{"formula": "Ru at the Σ13 (431) symmetric tilt grain boundary about [1̄11] in fcc Cu", "case": "most favorable segregation site, 1 solute per 0.98 nm²", "xc": "r²SCAN", "r_min(Ru–Cu) measured from the solute [Å]": 2.52, "net atomic charge of the Ru solute (Bader) [e]": -0.13, "m_Hirshfeld of the Ru solute [Bohr magnetons]": 0.58, "Voronoi cell volume of the Ru solute [Å³]": 13.9}